## trigonal Ga3AlAsSb3 in #156, -3% uniaxial strain along [11-20]
DFT-PBEsol results
lowest q = 0 optical phonon frequency ν_opt (minus sign if imaginary): 35.35 cm-1

## tetragonal SrPdAuAg in #119
DFT-PBEsol results
computed band gap E_g: 0.0 eV

## tetragonal Cs2Ca2SbAs in #99
DFT-PBEsol results
max. Γ phonon freq. (computed cell): 231.5 cm-1

## ZnGeO3 ilmenite
optPBE-vdW results
computed lowest direct bandgap: 2.280 eV